* In2Ga5N7 [R3m]: HSE06 theoretical band-gap energy 1.37 eV
* Sc2InYN4 [No. 10]: DSH theoretical band-gap energy 1.98 eV